Crystal & Symmetry & Case & Functional & Result \\
\hline
orthorhombic Ag$_{13}$Cu$_{4}$Te$_{3}$I$_{15}$ & Pmm2, No. 25 & (100)-oriented surface, slab: large & r²SCAN & r2SCAN-calculated hydrogen adsorption energy ΔE_H -0.07 eV; CO adsorption energy using the regularized-restored SCAN (r²SCAN) functional -0.83 eV; r2SCAN adsorption energy of H relative to that of CO 0.75 eV \\
monoclinic WAs$_{2}$ & C2/m, No. 12 & (20$\bar{1}$)-oriented surface & r²SCAN & r2SCAN-calculated hydrogen adsorption energy ΔE_H -0.18 eV; OH adsorption energy using the regularized-restored SCAN (r²SCAN) functional 0.05 eV; r2SCAN adsorption energy of H relative to that of OH -0.24 eV \\